Calculated properties

4H-silicon carbide (P6_3mc, No. 186), C(Si)-Si(C), 4H polytype, charge +1, spin 1/2, on the hexagonal site of C and the quasi-cubic site of Si, about Cs symmetry, nucleus: Si with 1 C at 1.84 Å and 3 Si at 2.21 to 2.27 Å, part of the defect and with the most spin
functional: HSE
remark: the isotropic part lacks core polarization
isotropic ²⁹Si hyperfine coupling a: -14.0 MHz
axial ²⁹Si hyperfine coupling b (A∥ = a + 2b): -44.8 MHz